Simulation summary

Q: What does GFN1-xTB (tight binding) give for trigonal Nb<sub>3</sub>Se<sub>7</sub>TeW (#156) ((0001)-plane biaxial strain: +1.5%, cell clamped out of plane)?
A: The density of states within about 0.4 eV of the Fermi energy is 0.842 states/eV per atom, the elastic strain energy is 3.288 meV atom⁻¹ and the average in-plane normal stress (+ tensile, − compressive) is 1.718 GPa.